First-principles data

PBEsol on r²SCAN+rVV10 geometries gives a shorted parallel-plate capacitor made of (0001)-oriented WZ Al0.67Sc0.33N and (111)-oriented, titanium-terminated TiN electrodes (8 cation planes thick, ordered alloy with zigzag chains of the rarer cation, rock-salt TiN strained to fit the film, single domain, with In in place of all the outermost cations at its top interface) (remark: not checked against measurements; the electrode is strained by up to 5.6%; an interface reacted) a difference in average electron barrier height of the two interfaces (polarization up minus down) of -0.87 eV and a [E(P↑) − E(P↓)]/A of -2.10 J/m^2.

r²SCAN+rVV10 gives a shorted metal/Al0.67Sc0.33N/metal structure ((0001)-oriented wurtzite film, Ru(0001) electrodes) (8 cation planes thick, ordered alloy with zigzag chains of the rarer cation, hcp Ru strained to fit the film, abrupt single-domain model, with 1 N added for each outermost cation at its top interface) (remark: not checked against measurements) a difference in average electron barrier height of the two interfaces (polarization up minus down) of -0.28 eV, a [E(P↑) − E(P↓)]/A of -2.74 J/m^2 and a voltage on the top electrode that equalizes the depths of the two ferroelectric wells, to first order of 1.31 V.

LDA on r²SCAN+rVV10 geometries gives a shorted capacitor of polar (Pca21) HfO2 (001) between Mo(110) electrodes (8 cation planes thick, bcc Mo strained to fit the film, abrupt single-domain model, polarization counted from cubic fluorite, with 1/2 H added for each outermost cation at its top interface) (remark: not checked against measurements) a difference in average electron barrier height of the two interfaces (polarization up minus down) of 0.00 eV and a [E(P↑) − E(P↓)]/A of -0.17 J/m^2.

TASK on r²SCAN+rVV10 geometries predicts that the short-circuited Ru(0001)/Pca2_1-ZrO2(111)/Ru(0001) heterostructure (6 cation planes thick, hcp Ru strained to fit the film, abrupt single-domain model, polarization counted from cubic fluorite, with 1/2 O added for each outermost cation at its top interface) (remark: not checked against measurements) has a difference in average electron barrier height of the two interfaces (polarization up minus down) of -0.06 eV.

TASK on r²SCAN+rVV10 geometries gives a shorted capacitor of wurtzite Al0.67Sc0.33N (0001) between Mo(110) electrodes (8 cation planes thick, ordered alloy with zigzag chains of the rarer cation, bcc Mo strained to fit the film, abrupt single-domain model, with 1/3 N removed for each outermost cation at its top interface) (remark: not checked against measurements) a difference in average electron barrier height of the two interfaces (polarization up minus down) of -0.09 eV.

LDA on r²SCAN+rVV10 geometries predicts that an orthorhombic (Pca2_1) Hf0.5Zr0.5O2(001) ferroelectric capacitor with Ti-terminated TiN(111) electrodes at zero bias (8 cation planes thick, ordered alloy, rock-salt TiN strained to fit the film, abrupt single-domain model, polarization counted from cubic fluorite, with W in place of all the outermost cations and 1 O added for each outermost cation at its top interface) (remark: not checked against measurements; sensitive to spin) has a difference in average electron barrier height of the two interfaces (polarization up minus down) of 0.35 eV.

PBEsol on r²SCAN+rVV10 geometries gives a shorted capacitor of polar (Pca21) Hf0.5Zr0.5O2 (001) on Ti-ended TiN(111) and under Ir(111) (8 cation planes thick, ordered alloy, rock-salt TiN and fcc Ir strained to fit the film, abrupt single-domain model, polarization counted from cubic fluorite) (remark: not checked against measurements; the top electrode is strained by up to 6.9%) a difference in average electron barrier height of the two interfaces (polarization up minus down) of 0.69 eV and a [E(P↑) − E(P↓)]/A of -1.84 J/m^2.

LDA on r²SCAN+rVV10 geometries predicts that a shorted metal/AlN/metal structure ((0001)-oriented wurtzite film, Ru(0001) electrodes) (8 cation planes thick, hcp Ru strained to fit the film, abrupt single-domain model, with 1/3 N added for each outermost cation at its top interface) (remark: not checked against measurements) has a difference in average electron barrier height of the two interfaces (polarization up minus down) of 0.17 eV and a [E(P↑) − E(P↓)]/A of -1.06 J/m^2.

TASK on r²SCAN+rVV10 geometries predicts that the short-circuited Ru(0001)/Pca2_1-HfO2(111)/Ru(0001) heterostructure (6 cation planes thick, hcp Ru strained to fit the film, abrupt single-domain model, polarization counted from cubic fluorite, with 1/2 H added for each outermost cation at its top interface) (remark: not checked against measurements) has a difference in average electron barrier height of the two interfaces (polarization up minus down) of -0.16 eV.

LDA on r²SCAN+rVV10 geometries predicts that a shorted capacitor of polar (Pca21) Hf0.5Zr0.5O2 (001) on Ti-ended TiN(111) and under Ta-ended TaN(111) (8 cation planes thick, ordered alloy, rock-salt TiN and rock-salt TaN strained to fit the film, abrupt single-domain model, polarization counted from cubic fluorite) (remark: not checked against measurements; an electrode reconstructed) has a difference in average electron barrier height of the two interfaces (polarization up minus down) of 0.63 eV and a [E(P↑) − E(P↓)]/A of -0.36 J/m^2.

PBEsol on r²SCAN+rVV10 geometries gives an orthorhombic (Pca2_1) Hf0.5Zr0.5O2(001) ferroelectric capacitor with Ta-terminated TaN(111) electrodes at zero bias (8 cation planes thick, ordered alloy, rock-salt TaN strained to fit the film, abrupt single-domain model, polarization counted from cubic fluorite, with 1 O added for each outermost cation at its top interface) (remark: not checked against measurements; an electrode reconstructed) a difference in average electron barrier height of the two interfaces (polarization up minus down) of -0.40 eV and a [E(P↑) − E(P↓)]/A of 0.39 J/m^2.